We ran r2SCAN+U on FrRa2Ni2F9 [R3m] and found that its effective density of valence states at 300 K is 3.7e+20 per cm³, its distance to the next valence band of its spin is 0.00 eV and its distance to the valence top of the other spin is 0.18 eV. We ran r2SCAN+U+rVV10 on CsDyMnBr6 [P312] and found that its effective density of valence states at 300 K is 4.1e+20 per cm³, its distance to the next valence band of its spin is 0.00 eV and its distance to the valence top of the other spin is 0.62 eV. When (NH4)2Ni(SO4)2·6H2O [P21/c] is calculated with r2SCAN+U+rVV10, the effective density of valence states at 300 K is 4.2e+20 per cm³, the distance to the next valence band of its spin is 0.00 eV and the distance to the valence top of the other spin is 0.34 eV. We ran r2SCAN+U on Ca3Cr2(SeO3)6 [R-3c] and found that its effective density of valence states at 300 K is 3.2e+20 per cm³, its distance to the next valence band of its spin is 0.00 eV and its distance to the valence top of the other spin is 0.48 eV. We ran HSE06 hybrid DFT on Sr7Ru4O19 [C2/m] and found that its effective density of valence states at 300 K is 6.6e+20 per cm³. When LiPbNpBr6 [P-31c] is calculated with r2SCAN+rVV10, the effective density of valence states at 300 K is 7.2e+20 per cm³, the distance to the next valence band of its spin is 0.00 eV and the distance to the valence top of the other spin is 1.49 eV. When Cs2TaI6 [Fm-3m] is calculated with r2SCAN+rVV10, the effective density of valence states at 300 K is 2.6e+20 per cm³, the distance to the next valence band of its spin is 1.30 eV and the distance to the valence top of the other spin is 1.26 eV. When MgCr2O2(PO4)2 [P1] is calculated with r2SCAN+U, the effective density of valence states at 300 K is 4e+19 per cm³, the distance to the next valence band of its spin is 0.51 eV and the distance to the valence top of the other spin is 1.10 eV. We ran r2SCAN+U on Cs2CoPd3F12 [P-1] and found that its effective density of valence states at 300 K is 3.6e+20 per cm³, its distance to the next valence band of its spin is 0.20 eV and its distance to the valence top of the other spin is 0.01 eV. When NiAuF6 [C2/c] is calculated with r2SCAN+U, the effective density of valence states at 300 K is 6.4e+20 per cm³, the distance to the next valence band of its spin is 0.00 eV and the distance to the valence top of the other spin is 0.76 eV. We ran r2SCAN+U+rVV10 on Rb3Tl3MnCl8 [R-3m] and found that its effective density of valence states at 300 K is 7.2e+20 per cm³, its distance to the next valence band of its spin is 0.00 eV and its distance to the valence top of the other spin is 0.10 eV. We ran r2SCAN meta-GGA on Y6NiSi2S14 [P3] and found that its effective density of valence states at 300 K is 2.8e+20 per cm³, its distance to the next valence band of its spin is 0.00 eV and its distance to the valence top of the other spin is 0.30 eV.